Simulation summary

Calculations on Ta in place of Al at the Σ11 (113)[11̄0] symmetric tilt boundary of an L1_2 Al₃Sc bicrystal (1 solute atom per 1.11 nm²) with r2SCAN meta-GGA (remark: not checked against measurements) yield a segregation energy from a substitutional site in bulk Al3Sc (negative if bound) (most stable site) of -0.35 eV.